| compound | symmetry | functional | result |
|---|---|---|---|
| chromium aluminium carbide MAX phase | - | DFT-r2SCAN | largest atom-resolved magnetic moment 1.32 μB; volume magnetization μ0M 0.00 T; absolute spin polarisation at the Fermi level 0.0 %; energetic preference for ferromagnetism over the lowest-lying alternative ordering -74.6 meV per magnetic atom |
| LiGaGe-type lithium zinc antimonide | - | r²SCAN+rVV10 | calculated band gap 0.8 eV |
| Bi2Pb2O5 | C2/m | r²SCAN+rVV10 | calculated band gap 2.1 eV |
| CuTi5Sb3 | P63/mcm | DFT-r2SCAN | density 7.05 g cm⁻³; decomposition energy (negative if stable) -33 meV atom⁻¹; cohesive energy of the solid 4.43 eV atom⁻¹; total density of states (TDOS) at EF 0.53 per eV per atom |